- tetragonal Al2Sr3O6 (space group I4/mmm), at 600 kelvin: DFT (r2SCAN) lattice heat conductivity 4.6 W m⁻¹ K⁻¹, κL (isotopically pure) 4.6 W m⁻¹ K⁻¹, lattice thermal conductivity at a crystallite size of 100 nm 3.9 W m⁻¹ K⁻¹, lattice heat diffusivity 1.5 mm²/s, constant-volume volumetric heat capacity ρc_v 3.00 MJ/(m³ K), heat-capacity-weighted anharmonic phonon linewidth as a percentage of frequency 4.1
- monoclinic ordered Hg0.5Zn0.5Se (space group Cm): r2SCAN+rVV10 formation energy from the elements -0.52 eV/atom